Cd3PdPt2LaCa2 (Amm2)
functional: r²SCAN
formation energy: -0.8 eV atom⁻¹

W2VReS8 (Imm2)
functional: LDA
remark: doubtful: it includes the strain energy of another functional's geometry
formation energy: -1.0 eV atom⁻¹

LiAg3La4 (Pmm2)
functional: r²SCAN
formation energy: -0.2 eV atom⁻¹

Cd5S2Se2Te (C2/m)
functional: PET-OMAD-S (machine-learned potential)
formation energy: -0.4 eV atom⁻¹

CsHgTlCl6 (P312)
functional: PET-MAD-S 1.6 (machine-learned potential)
formation energy: -1.2 eV atom⁻¹

LiHSe (Cc)
functional: WC
formation energy: -0.6 eV atom⁻¹

Ni4PdTi (F-43m)
functional: vdW-DF2
formation energy: -0.3 eV atom⁻¹

PbNa2I4 (Imma), ordering with Imma symmetry, 46% of pairs unlike
functional: HSE06
formation energy: -1.1 eV atom⁻¹

Y4P3Bi (Pm-3m)
functional: SOGGA11
formation energy: -1.6 eV atom⁻¹

CaTcF6 (R-3)
functional: WC
formation energy: -2.8 eV atom⁻¹

Ni5Nb (C2/m)
functional: PET-OMat-S (machine-learned potential)
formation energy: -0.2 eV atom⁻¹

SrCF (C2/m)
functional: GGA-PBEsol
formation energy: -1.9 eV atom⁻¹

In5AlN4P2 (P3m1)
functional: PET-OMat-S (machine-learned potential)
formation energy: 0.0 eV atom⁻¹

brownmillerite-type In2Sr2O5
functional: r2SCAN+rVV10
remark: doubtful: it includes the strain energy of another functional's geometry
formation energy: -2.4 eV atom⁻¹

Cu15Co (P-6m2)
functional: LDA
remark: doubtful: it includes the strain energy of another functional's geometry
formation energy: 0.1 eV atom⁻¹

IrY4Te3 (I4/mmm)
functional: GGA-PBEsol
formation energy: -1.1 eV atom⁻¹